Computed values

With r²SCAN, we obtain for ClO3SbTe (Pnma, no. 62) (element: Te) an avg. screening shift (Te 3d5/2) of 2.09 eV.